DFT results

MnBiSbTe4 (R3m)
functional: DFT (r2SCAN)
remark: doubtful: the gap is so narrow that the bands may be inverted
hole mass (harmonic mean over directions): 0.059 m_e

rhombohedral ordered Mg0.5Zn0.5Te0.5Se0.5 (R3m)
functional: MACE-MPA-0 (machine-learned potential)
remark: doubtful: the cell and its end members may not have kept one structure
energy of mixing from MgZnSe2 and MgZnTe2 in the R3m structure: 76.14 meV/atom

monoclinic SiGe2N4 (P21/m)
functional: DFT (PBE)
calculated band gap: 2.7 eV

NbC, (001)-oriented film, about 9 Å thick, with Hf for the outermost Nb
functional: DFT (r2SCAN)
work function: 3.5 eV

orthorhombic ordered Hf0.75Ti0.25O2 (Fmm2), Zr on the Hf site (4-fold site), 1 in 6
functional: DFT (PBE)
remark: doubtful: it includes the strain energy of another functional's geometry
substitution energy: -0.1 eV

hexagonal Tl (P63/mmc), substitutional In impurity, under -1% of biaxial strain in the (0001) plane, 1 in 36
functional: DFT (PBE)
lattice constant a: 3.581 Å
lattice constant c: 5.629 Å
mean distance from the doped site to its 12 nearest neighbours: 3.514 Å
change in volume per atom: -0.097 %

monoclinic Al3PAsSb (Cm), neutral Sb monovacancy, 36-atom cell, from the pure elements
functional: DFT (PBEsol)
formation energy: 3.1 eV

Sb2Se3, neutral Se-on-Sb antisite (6-fold site) in a sheet, 30-atom cell
functional: DFT (PBEsol)
calculated widest gap near the Fermi level: 0.388 eV
calculated gap between filled and empty levels: 0.000 eV